compound	space group	functional	remark	ΔH_mix relative to HfZrS₃Se (Pm) and TiZrS₃Se (Pm) [meV/atom]
HfS₆Se₂TiZr₂	No. 8	DFT (LDA)	doubtful: it includes the strain energy of another functional's geometry	4.687